First-principles data

Crystal  Space group  System  Theory  Remark  Result
trigonal Ta₂N  P-31m, #162  one B atom captured by the N monovacancy, the lowest of the inequivalent N sites, B next to 6 Ta  PBEsol on rescaled r²SCAN geometries  not checked against measurements; the lowest interstitial has a host atom off its site, which may take a high barrier to reach; in the undisturbed crystal it would dissolve less, bind to vacancies more strongly and perhaps move faster  vacancy trapping energy of interstitial boron neglecting zero-point energy (positive when trapping is favorable) 2.09 eV; B–vacancy binding energy (relative to interstitial B, positive for attraction, with r2SCAN ZPE correction) 2.09 eV
cubic WN  Pm-3m, #221  one B atom captured by the N monovacancy, B next to 6 W  PBEsol on rescaled r²SCAN geometries  not checked against measurements; a site further from the vacancy may bind it more  vacancy trapping energy of interstitial boron neglecting zero-point energy (positive when trapping is favorable) 0.00 eV; B–vacancy binding energy (relative to interstitial B, positive for attraction, with r2SCAN ZPE correction) 0.01 eV
hexagonal V₂AlC  P6₃/mmc, #194  B at a vacancy trap on the V sublattice, B next to 3 C  r²SCAN+rVV10 on rescaled r²SCAN geometries  not checked against measurements  vacancy trapping energy of interstitial boron neglecting zero-point energy (positive when trapping is favorable) 1.88 eV; B–vacancy binding energy (relative to interstitial B, positive for attraction, with r2SCAN ZPE correction) 1.86 eV
hexagonal Ta₂AlC  P6₃/mmc, #194  one B atom captured by the Al monovacancy, B next to 4 Al and 6 Ta  DFT (r2SCAN)  not checked against measurements; the lowest interstitial has a host atom off its site, which may take a high barrier to reach; in the undisturbed crystal it would dissolve less, bind to vacancies more strongly and perhaps move faster  vacancy trapping energy of interstitial boron neglecting zero-point energy (positive when trapping is favorable) 1.23 eV; binding energy Eb between the vacancy and the B interstitial (zero-point vibrations included, positive if binding is favourable) 1.32 eV